compound; symmetry; system; method; volume [Å³ per atom]
Na2Au4Zn3; Cmcm, No. 63; -; r2SCAN; 18.1
Rb4ZrTe4; P42/nmc, No. 137; -; r²SCAN+rVV10; 45.7
Zr12Cu12P; F-43m, No. 216; spin polarization neglected; r2SCAN; 16.9
Cu2Ga2SeS3; C2; -; r2SCAN; 19.3